| Compound | Symmetry | Functional | Remark | Result |
|---|---|---|---|---|
| orthorhombic intermetallic WMnCoIr | Pmmm, #47 | DFT (r2SCAN) | - | magnetic polarization J 0.20 T; spin polarisation at the Fermi level -3 % |
| β-V2Zn2O7 | C2/m, #12 | DFT (r2SCAN) | elastically unstable | elastic stiffness C46 -42.7 GPa |